AgMgLa (P6̄2m, no. 189) by r2SCAN -> volume 26.3 Å³/atom